DFT results

formula	space group	system	method	remark	result
barium lead hafnium oxide BaPbHf₂O₆	Amm2, no. 38	-	DFT-PBE	-	V/N 15 A^3/atom
Ge₃Si₃N₈	P6̄, no. 174	neutral Si-on-Ge antisite defect (SiGe), 42-atom host supercell, chemical potentials taken from the elemental phases	DFT (LDA)	doubtful: it includes the strain energy of another functional's geometry	defect formation enthalpy ΔHf -2.2 eV
Ti2SnN3Br	P4/mmm	(110) surface, 6.5 Å film	DFT-PBE	-	computed band gap Eg 0.0 eV
cadmium tin oxide CdSnO₃	C2/m, no. 12	N on the O site (NO) (next to 3 Cd and 1 Sn), dopant: N, 16.7%	DFT-PBEsol	-	computed E_LUMO − E_HOMO 0.000 eV
Sr2HfTiO6	Amm2	-	MACE-MPA-0 (machine-learned potential)	-	V/N 13 A^3/atom
alpha-Sc(0001)	-	d_slab = 15.3 Å	DFT-PBEsol	-	surface energy 1.4 J m⁻²
B1 YN(001)	-	d_slab = 12.3 Å	HSE06@PBE	-	E_vac − E_CBM 2.6 eV
BeSiP₂	R3m, no. 160	-	PET-OMat-S (machine-learned potential)	-	V/N 17 A^3/atom